Computed values

r2SCAN-D4/SMD//B3LYP-D4 run on the aqueous cleavage of the Ge-N bond of Ge(OH)3-NHGeH3 (a cluster model of germanium oxynitride) by HF2⁻, 3 further explicit waters, etchant at 1 mol/L, associative path (remark: this method missed its lab check) finished: overall free-energy barrier ΔG‡ (25 °C, largest climb from the reactants or any earlier minimum) = 34.1 kJ mol⁻¹, base-10 logarithm of the per-bond Eyring rate in s⁻¹ at 25 °C and an etchant concentration of 1 mol L⁻¹ = 6.8